Computed values

Within HSE03, the (11-20) face of As1 Te2 Tl1 [No. 160] (10.4 Å film) (remark: doubtful: it includes the strain energy of another functional's geometry) is found to have a surface energy of 0.14 J/m².

Within HISS+SOC, the (010) surface of B3PAsSb [Cm] (3.4 Å film) is found to have an electron affinity of 3.86 eV.

Substitutional barium on the strontium site in As2 Co1 Ru1 Sr1 [No. 119] (1 in 5) was studied in HSE06, where its density of states within about 0.4 eV of the Fermi level equals 0.286 states/eV per atom.

BaSr5O6 [C2/m] was studied in PBEsol (remark: without LO-TO splitting), where its highest zone-center phonon frequency equals 423 cm⁻¹.